Simulation summary

single O atom bound to the Ru(10$\bar{1}$5) slab already carrying 1.8 C2H5C5H4 fragments per nm², surface cell area 1.69 nm²
functional: rev-vdW-DF2
closest O(ads)–Ru(surf) contact: 1.90 Å